DFT results

* damiaoite (PtIn2): r2SCAN meta-GGA electronic density of states near the Fermi level (within about 0.4 eV) 0.364 states/eV per atom
* Pt2B (P4/mmm): r2SCAN meta-GGA volume 13.0 Å³/atom
* ZrNbC (P-3m1, #164), 4/4 superlattice: r2SCAN meta-GGA calculated E_gap 0.00 eV
* BaCaHg2Ge2 (P-6m2), 2 + 2 superlattice: r²SCAN-L (remark: doubtful) electronic density of states near the Fermi level (within about 0.4 eV) 0.218 states/eV per atom
* Bi2VSbO8 (P2/c), 2 + 2 superlattice: HSE06 hybrid DFT volume 13.4 Å³/atom
* ZrTiTe4 (P2/m, #10): r²SCAN+D3(BJ) electronic density of states near the Fermi level (within about 0.4 eV) 0.389 states/eV per atom
* BaCdBiH (P4/nmm, #129): DFT (PBEsol) volume 25.0 Å³/atom
* Ba4CuAuAs2 (P4/mmm, #123), 1/1 superlattice: mTASK (remark: doubtful) CBM effective mass 0.20 mₑ